Simulation summary

## monoclinic HfO2, space group P21/c, with Ce substituted on 6.25% of the cation sublattice, coherent with the (111) plane of the polar phase at 0% biaxial strain, in its own most stable orientation, one SQS supercell (Hf30Ce2O64)
HSE06 on r2SCAN+rVV10 geometries results
remark: not checked against measurements; the monoclinic phase is strongly distorted
calculated VBM–CBM gap (counting any defect levels): 4.16 eV

## Ir_Ta in a-Ru37Ta37N26, averaged over the different sites
DFT (r2SCAN) results
remark: not checked against measurements; a learned potential made the glass; only 2 sites gave a value; sites were chosen for an easy hop of the host's atom
activation barrier for a jump into an adjacent vacant Ta site: 0.71 eV

## solid Zr(C6H10NO2)2(OtBu)2 (C6H10NO2 has SMILES CC([O-])=CC(=O)N(C)C), molecular crystal, space group C2/c, 2 formula units per primitive cell, hypothetical packing copied from the Ti analogue
r2SCAN-D4//rev-vdW-DF2 results
remark: the same calculation in rev-vdW-DF2 missed its lab check on differences between like compounds; melting and decomposition are ignored; this method overstates metal-organics' vapor pressures, on average over tenfold
decimal logarithm of the saturated vapour pressure in Pa at 25 °C: -2.3
decimal logarithm of the saturated vapour pressure in Pa at 75 °C: 1.2
decimal logarithm of the saturated vapour pressure in Pa at 125 °C: 3.7
decimal logarithm of the saturated vapour pressure in Pa at 175 °C: 5.7
temperature at which the vapour pressure of the solid reaches 1 Torr: 365 K

## YSi (Cmcm), 0.2 at.% excess Si
PBEsol + transition-state theory with r2SCAN vibrations results
remark: the same calculation in r2SCAN missed its lab check on diffusion in compounds; a lower path may exist
Ea of the formula-unit net-transport diffusivity (not tracer) at 300 °C, ∥ a: 2.91 eV
common logarithm of the a-axis net-transport diffusivity (not the tracer value) of whole formula units in cm²/s at 100 °C: -41.8
common logarithm of the a-axis net-transport diffusivity (not the tracer value) of whole formula units in cm²/s at 300 °C: -28.0
common logarithm of the a-axis net-transport diffusivity (not the tracer value) of whole formula units in cm²/s at 400 °C: -24.2

## polar o-HfO2 co-doped on the cation sublattice with In (3.12%) and Nb (3.12%), at zero stress, one Hf30InNbO64 SQS realization, spatially uniform switching, roles of polar and spacer layers exchanged
r2SCAN+rVV10 results
remark: not checked against measurements
ΔEsw (switching barrier): 82.7 meV per formula unit
energy offset of the reversed-polarization state from the starting state, without dopant migration: -0.1 meV per formula unit
half of the polarisation reversal 2P_s along the c-axis: 53.8 μC/cm2

## wurtzite AlN alloyed with Sc at 41.7% of the cation sites, ε = -2% (biaxial), (0001) film, Al28Sc20N48 SQS supercell, collective wurtzite-to-wurtzite inversion via the layered-hexagonal geometry
DFT-LDA results
remark: the same calculation in r2SCAN+rVV10 missed its lab check; real films switch at far lower fields
intrinsic Ec from the steepest slope of the path (forward): 22.1 MV/cm
intrinsic coercive field from the maximum slope of the switching path, backward: 22.3 MV/cm

## amorphous In-Ga-Zn-O (In:Ga:Zn = 3:1:2), O atom (neighbours Ga at 1.83 Å (which has 4 O), Ga at 2.02 Å (4 O), Zn at 2.12 Å (4 O), In at 2.14 Å (5 O); 1.69 Å from the defect) at an O vacancy (charge +2; the missing O was bonded to 1 In, 1 Ga and 2 Zn; nearest metals Ga at 1.9 Å, In at 2.4 Å, Zn at 2.4 Å, Zn at 2.9 Å and Zn at 3.0 Å)
LAK on r2SCAN geometries results
remark: such values missed their lab check; a learned potential made the glass; includes a lasting rearrangement of the glass; the sign means little, as η is near 1
¹⁷O quadrupole coupling C_Q (eQV_zz/h): -2.61 MHz
ηQ: 0.76

## t-HfO2 (space group P42/nmc) co-doped with 12.5% Y and 6.25% Ce on cation sites plus 3.12% compensating V_O per O site, fully relaxed, single Hf26Y4Ce2O62 SQS
r2SCAN+rVV10 results
remark: not checked against measurements; the tetragonal cell is distorted, and is tetragonal only on average
tr(ε∞)/3: 4.79

## bare Ru(0001), reaction Hf(NO3)4 → HfN4O12* (with its ring open) at a full inhibitor layer of aniline (bound by aniline → C6H6N* + ½ H2; 1.9 per nm²), 1.57 nm² cell
optB88-vdW//r2SCAN+rVV10 results
remark: not checked against measurements
reaction energy with the products still adsorbed, referenced to the separated reactants: -4.68 eV

## Mo(CO)6* dissociation into Mo(CO)5* and CO* on Mo(321)
optB88-vdW//rev-vdW-DF2 results
remark: the same calculation in rev-vdW-DF2 missed its lab check; no saddle, as the path falls straight to the products
energy barrier of the proposed pathway from the adsorbed reactant: 0.32 eV
highest energy on the proposed pathway, relative to the vapor-phase reactant: -4.63 eV

## amorphous InGaZnO4 of low density (5.24 g/cm³), Ga atom (bonded to 4 O; 3.79 Å from the defect) at interstitial H (charge -1; as a hydroxyl; nearest metals Zn at 2.7 Å, In at 2.7 Å, Ga at 3.0 Å, Ga at 3.1 Å and In at 3.2 Å)
HSE06 on r2SCAN geometries results
remark: such values missed their lab check; a learned potential made the glass; metals trap two of the electrons, and in HSE06 such forms are almost never as stable as charge +1; includes a lasting rearrangement of the glass
C_Q(⁷¹Ga): 17.6 MHz

## isolated slab with 6 metal-atom layers built from bulk ferroelectric Pca21 Hf0.5Zr0.5O2 in the (001) orientation, polar axis c, Hf and Zr in alternate planes, 1×2 cell, with 2 × (OH⁻ added on the positive face and H⁺ added on the negative face), doped with 2 La for Hf and 1 O vacancy per 53 Å² cell, dopants in the outermost cation layer at the polarization's negative face
r2SCAN on r2SCAN+rVV10 geometries results
remark: not checked against measurements
ΔE_sol(La) (hex. La2O3 in, monoclinic HfO2 out): -0.744 eV per La

## gaseous AlH(CH3)F
PBE0-D3(BJ) results
d(Al-C), central atom to ligand: 1.936 Å
d(Al-F), central atom to ligand: 1.655 Å
d(Al-H), central atom to ligand: 1.578 Å
IAO charge on the central Al: 1.25 e
q_Bader of the central Al: 2.35 e

## self-supporting (001)-cut sheet of tetragonal anatase (I41/amd) TiO2 made up of 2 layers of cations, pristine surface
r2SCAN+rVV10 results
remark: not checked against measurements; the k-mesh can miss a band edge
bulk-referenced electron affinity (average of the two surfaces): 4.11 eV

## reaction Si(CH3)2(N(C(CH3)(NCH3))(CH3))* → Si(CH3)(N(C(CH3)(NCH3))(CH3))* + CH3* on Cu(111)
rev-vdW-DF2 results
silicon-carbon distance in the activated complex (bond being broken): 2.90 Å
TS imaginary mode frequency with a frozen slab (absolute value): 105 cm⁻¹
q_ads(TS), net Bader charge: -0.10 e
ZPVE correction to the forward barrier height: -0.06 eV

## gaseous SnClBr⁻, doublet, anion of: bromochlorotin
ωB97X-D3(BJ) results
Hirshfeld charge q(Sn): -0.16 e
Hirshfeld charge q(Cl): -0.42 e
Hirshfeld charge q(Br): -0.42 e
Sn Hirshfeld spin population: 0.88
Cl Hirshfeld spin population: 0.06
Br Hirshfeld spin population: 0.06

## single Rh adatom at an A step (with a square microfacet) of Ir(111)
transition-state theory on RPBE with r2SCAN+rVV10's prefactor results
remark: the same calculation in r2SCAN+rVV10 missed its lab check on barriers
terrace diffusion hop rate per path at 25 °C: 8.4e+08 s⁻¹
terrace diffusion hop rate per path at 100 °C: 4.3e+09 s⁻¹
terrace diffusion hop rate per path at 250 °C: 2.7e+10 s⁻¹
terrace diffusion hop rate per path at 400 °C: 7.6e+10 s⁻¹

## one Sr atom on free-standing pristine monolayer h-BN
rev-vdW-DF2 on r2SCAN+rVV10 geometries results
remark: not checked against measurements
penetration barrier through the sheet from the landing site: 9.15 eV

## fluorinated m-HfO2(-111), F areal density 18.3 × 10¹⁴ cm⁻², ligand transfer F* + GeCl4 → Cl* + GeFCl3, which hands Cl to a top Hf atom (originally bonded to 5 F and 3 O), in-plane supercell area: 1.31 nm2
ωB97M-V//r2SCAN+rVV10 results
remark: r2SCAN+rVV10 missed its lab check on barriers; the starting site has a lower form; the surface is metastable, as it has a lower form
activation energy Ea, referenced to the adsorbed state: 1.04 eV
transition-state energy vs. reactants at infinite separation: 0.52 eV
barrier for the reverse step, starting from the adsorbed products: 0.44 eV

## gas-phase reaction TiCl4 → TiCl3 + Cl
a collision-limit estimate on PBE0-D3(BJ) with Lindemann falloff results
remark: not checked against measurements
log10 of the upper limit to the rate constant in s⁻¹ at 300 °C in 100 Pa of N2: -17.2

## clean (001)-oriented C54 TiSi2 surface, C atom (bonded to 3 H and C; one of 2 alike) of intact adsorbed iPrOH, surface coverage 0.64 nm⁻²
r2SCAN on r2SCAN+rVV10 geometries results
remark: the thin slab distorts; the surface is metastable, as it has a lower form; the hole is probably overscreened in this small cell
net Bader charge of the core-ionized carbon atom, core-hole charge included: -1.16 e
screening electrons gained by the adsorbate with the core hole (Bader count, which overstates charge transfer): 0.42

## polar Pca2₁ phase of ZrO2 with 6.25 cat.% Al and compensating vacancies on 1.56% of O sites, (001) film, -1% biaxial strain, one Zr30Al2O63 SQS
HSE06 on r2SCAN+rVV10 geometries results
remark: not checked against measurements
calculated VBM–CBM gap (counting any defect levels): 5.19 eV

## α-cristobalite SiO2(101) with 4.9 single silanols per nm², etch step (*O)3SiF + FNO(g) → (*O)2SiF2 + *ONO (FNO breaking the Si-O back bond), 1.63 nm² cell
transition-state theory on HSE06-D3(BJ)//r2SCAN+rVV10 results
remark: r2SCAN+rVV10 missed its lab check on barriers; a lower path may exist
log10 of the reaction rate per free site (s⁻¹) from the gas at 1 Torr and 25 °C: -10.2
log10 of the reaction rate per free site (s⁻¹) from the gas at 1 Torr and 250 °C: -5.5
log10 of the reaction rate per free site (s⁻¹) from the gas at 1 Torr and 600 °C: -2.8
log10 k_ads→TS (s⁻¹) at 25 °C, adsorbed state as reactant: -5.6
log10 k_ads→TS (s⁻¹) at 250 °C, adsorbed state as reactant: 1.6
log10 k_ads→TS (s⁻¹) at 600 °C, adsorbed state as reactant: 5.4

## gaseous Ti(SiCl3)Cl3, name: trichloro(trichlorosilyl)titanium
ωB97X-D3(BJ) results
zero-point vibrational energy (ZPVE): 0.294 eV
lowest normal-mode frequency (harmonic): 37 cm⁻¹
highest harmonic vibrational frequency: 608 cm⁻¹